First-principles data

HfO2 in Pca21, In on Hf's site, net spin 0 μB at charge -1 and 1 μB at charge -2 by HSE06 (remark: one charge is never the lowest (negative U)) => ΔQ (-1/-2) 2.16 amu^½ Å, largest shift in atomic position between the relaxed -1 and -2 charge states 0.24 Å
IGZO in P2/m, N$_\text{O}$-H$_\text{i}$ associate, cation-ordered structure, O site coordinated by 2 Ga + 2 Zn, average distance 2.03 Å, total magnetic moment 1 μB for q = +1 and 0 μB for q = 0, metastable configuration for q = 0 by DD-r2SCAN (remark: one charge is never the lowest (negative U); the pair isn't bound at some charges) => ΔQ (+1/0) 4.86 amu^½ Å, largest shift in atomic position between the relaxed +1 and 0 charge states 0.42 Å
beta-silicon nitride in P6$_3$/m, C$_\text{Si}$-Hf$_\text{Si}$ associate, net magnetization 1 μB (q = +1), 0 μB (q = 0), metastable geometry for q = +1 by HSE06 => ΔQ (+1/0) 2.27 amu^½ Å, largest shift in atomic position between the relaxed +1 and 0 charge states 0.14 Å
4H-silicon carbide, Mg$_\text{Si}$-Si$_\text{C}$ associate, Si on h and C on k, m = 1 μB at charge +1, m = 0 μB at charge 0, q = 0 in a metastable configuration by HISS (remark: it has rearranged away from the named sites; one charge is never the lowest (negative U)) => ΔQ (+1/0) 3.68 amu^½ Å, largest shift in atomic position between the relaxed +1 and 0 charge states 0.51 Å